{"formula": "a-InGaZnO4 model prepared by cooling at 270 K/ps", "case": "O vacancy (charge +1; the missing O was bonded to 3 In and 1 Ga; nearest metals In at 1.5 Å, In at 2.1 Å, In at 2.4 Å, Ga at 2.8 Å and In at 3.6 Å)", "xc": "LAK on r²SCAN geometries", "remark": "not checked against measurements; a learned potential made the glass; this form is never the stable one in HSE06", "standard deviation of the full EPR spectrum due to In, Ga and H hyperfine splittings [mT]": 235.3, "standard deviation σ of the entire In, Ga and H hyperfine pattern in ESR after removing the nucleus with the largest contribution [mT]": 105.3, "spin participation ratio (as a fraction of a cell of about 170 atoms)": 0.049}